Calculated properties

Task: estimate the r2SCAN meta-GGA result for TaRu5Si4 (P4/mmm) (+1.5% biaxial strain in the (110) plane).
Answer: strain perpendicular to the (110) plane -1.570 %

Task: estimate the r2SCAN meta-GGA result for D022 NbPd3 (I4/mmm) (-0.5% biaxial strain in the (110) plane).
Answer: strain perpendicular to the (110) plane 0.411 %

Task: estimate the DFT (PBEsol) result for GaBP2 (P-4m2) ((110) in-plane biaxial strain of +2.4%).
Answer: strain perpendicular to the (110) plane -1.907 %

Q: What does DFT (PBEsol) give for chalcopyrite cadmium tin diarsenide ((110) in-plane biaxial strain of +0.8%)?
A: The strain perpendicular to the (110) plane is -0.607 %.

Q: What does HSE06 hybrid DFT give for CdPb4S3Se2 (I4mm) ((110) in-plane biaxial strain of +2.25%)?
A: The strain perpendicular to the (110) plane is -0.390 %.

Q: What does HSE06 hybrid DFT give for BiMgRb (P4/nmm) ((110) in-plane biaxial strain of -2.25%)?
A: The strain perpendicular to the (110) plane is 1.058 %.

Q: What does r2SCAN meta-GGA give for RbKLi2Se2 (P4mm) (+3% biaxial strain in the (110) plane)?
A: The strain perpendicular to the (110) plane is -1.151 %.

Q: What does r2SCAN meta-GGA give for SnCdK2S4 (I-42m) ((110) in-plane biaxial strain of +0.5%)?
A: The strain perpendicular to the (110) plane is -0.340 %.